First-principles data

According to r2SCAN meta-GGA, nitinol (Pnma) has a shortest Ti–Ni bond length of 2.48 Å.

At the r2SCAN+rVV10 level, K₂TlInCl₆ (R3) shows a shortest In–Cl bond length of 2.52 Å, a shortest Tl–Cl bond length of 3.03 Å and a shortest K–Cl bond length of 3.07 Å.